Calculated properties

[r²SCAN] Li6CuB4O10 (P1), neutral Li vacancy (site 2 of 6), 42-atom cell: net spin moment of the cell = 1 μB, largest spin moment on one atom = 0.672 μB
[HSEsol] Cr4AuGaC2 (P-6m2, #187), B substitutional on C (BC), substitution level 1/8: net spin moment of the cell = 36.72 μB, largest spin moment on one atom = 2.712 μB
[GGA-PBEsol] germanium (P43212, #96), substitutional Cr (CrGe) (site 1 of 2), substitution level 1/48: net spin moment of the cell = 2 μB, largest spin moment on one atom = 2.569 μB
[HSE] zinc-blende CdTe (F-43m), Ru substituting for Cd, 1 in 16: net spin moment of the cell = 2 μB, largest spin moment on one atom = 1.444 μB
[HLE17] LiVN2 (I-42d, #122), neutral vanadium-on-Li antisite, 40-atom supercell: net spin moment of the cell = 0.003 μB, largest spin moment on one atom = 1.752 μB
[WC] Sr2B2S5 (P1), P substituting for S (site 5 of 5), 1 in 20: net spin moment of the cell = 1 μB, largest spin moment on one atom = 0.612 μB
[LDA] Ba2NbIrO6 (Fm-3m, #225), Bi substitutional on Ba (BiBa), substitution level 1/8 (remark: doubtful): net spin moment of the cell = 0.237 μB, largest spin moment on one atom = 0.040 μB
[SOGGA] BaMgAg2V2O8 (P-3, #147), Zr substitutional on vanadium (Zr_V), x_Zr = 25%: net spin moment of the cell = 1 μB, largest spin moment on one atom = 0.283 μB
[r2SCAN+D3(BJ)] ordered Mg0.5Zn0.5O (Pmc21, #26), N substitutional on O (NO) (next to 3 Mg and 1 Zn), substitution level 1/16: net spin moment of the cell = 1 μB, largest spin moment on one atom = 0.612 μB
[r²SCAN] LiFeTi2O6 (R3, #146), Cd substitutional on Li (CdLi), substitution level 1/4 (remark: not the ground state): net spin moment of the cell = 19 μB, largest spin moment on one atom = 3.994 μB
[r2SCAN+rVV10] SO3 (P21/c), V substituting for S, 1 in 8: net spin moment of the cell = 1 μB, largest spin moment on one atom = 0.703 μB
[PBEsol+SOC] barium nickelate (P63mc, #186), Zr substitutional on Ba (ZrBa), substitution level 1/6: net spin moment of the cell = 2.001 μB, largest spin moment on one atom = 0.456 μB, largest orbital moment on one atom, in size = 0.034 μB
[r2SCAN+D4] In2Al2P3As (P3m1), neutral In vacancy (site 2 of 2), 32-atom cell (remark: doubtful): net spin moment of the cell = 1.03 μB
[HSE] Na3SmBr6 (R-3, #148), I substitutional on Br (IBr), x_I = 16.7%: net spin moment of the cell = 5 μB, largest spin moment on one atom = 4.957 μB
[r2SCAN+D4] ordered Cd0.2Zn0.8O (I-4, #82), P substitutional on O (PO) (next to 1 Cd and 3 Zn), substitution level 1/15: net spin moment of the cell = 1 μB, largest spin moment on one atom = 0.344 μB
[LDA] ordered AlAs0.125Sb0.875 (P3m1, #156), Cd substitutional on Al (CdAl) (site 6 of 8), substitution level 1/32 (remark: doubtful): net spin moment of the cell = 0.417 μB, largest spin moment on one atom = 0.040 μB